[vdW-DF-C09] Sc5Rh4Cu [P4/mmm, no. 123], +3% shear strain between [100] and [001]: electronic DOS in a window of about ±0.2 eV centered on the Fermi energy = 0.439 states/eV per atom
[PET-OMAD-S (machine-learned potential)] HgZn3Se3Te [R3m, no. 160]: stiffness matrix element C44 = 19.26 GPa, Poisson's ratio (Voigt–Reuss–Hill average) = 0.325, polycrystalline longitudinal elastic wave velocity vl = 3.662 km s⁻¹, polycrystalline transverse sound velocity = 1.864 km s⁻¹, θD from the mean sound velocity = 212.0 K